formula & space group & system & method & remark & isotropic hyperfine constant a of the ¹H nucleus [MHz] & ¹H dipolar hyperfine coupling T (A∥ = a$_{iso}$ + 2T) [MHz] & Voronoi spin population of the atom [electrons] \\
\hline
diamond-cubic Ge & Fd-3m & interstitial H, at the measured lattice, charge 0, spin 1/2, about D3d symmetry, nucleus: H with 2 Ge at 1.67 to 1.68 Å, part of the defect, 1.67 Å from the atom with the most spin & DD-PBE0 on HSE06 geometries & this charge is never the stable one; probably depends on the cell's size & -15.0 & 5.46 & 0.038 \\